Formula & Space group & Functional & Remark & ΔE_f [eV/atom] \\
\hline
MnCo3PtNi3 & P-4m2, no. 115 & vdW-DF-cx & - & 0.00 \\
ordered PbS0.5Se0.5 & Amm2, no. 38 & r2SCAN & doubtful: it includes the strain energy of another functional's geometry & -0.64 \\
Li2LaBiS4 & C2/m, no. 12 & PET-MAD-S 1.6+D3(BJ) (machine-learned potential) & - & -1.57 \\
TiNiCuCd & P4mm, no. 99 & r2SCAN & doubtful: it includes the strain energy of another functional's geometry & -0.16 \\
Zr4Pt3NiGe4 & R3m, no. 160 & optB88-vdW & doubtful: it includes the strain energy of another functional's geometry & -0.94 \\
ordered Cd0.6Hg0.4S0.8Se0.2 & R3m, no. 160 & r2SCAN & doubtful: it includes the strain energy of another functional's geometry & -0.54 \\
Ag4VO4 & I-4, no. 82 & PBEsol & - & -0.96 \\
Ti2NbAl9 & C2/m & PBE & - & -0.41 \\
TiTaAgCu2 & I4mm, no. 107 & r2SCAN & - & 0.12 \\
MnFeGe & P63/mmc & PBE & doubtful: it includes the strain energy of another functional's geometry & 0.00 \\
CaBGeN & P4/nmm, no. 129 & optB88-vdW & - & -0.72 \\
NaSr2O6I & Fm-3m & PBE & doubtful: it includes the strain energy of another functional's geometry & -1.47 \\
ordered NiGe0.25Si0.75 & Pm, no. 6 & SevenNet-0 (machine-learned potential) & - & -0.45 \\
ordered Ga0.5Al0.5N & R3m, no. 160 & PBE & doubtful: it includes the strain energy of another functional's geometry & -0.19 \\
ZrSnTe4 & P-3m1, no. 164 & r2SCAN+D3(BJ) & - & -0.60 \\
InBiNi2O6 & R3, no. 146 & PBE & doubtful: it includes the strain energy of another functional's geometry & -1.00 \\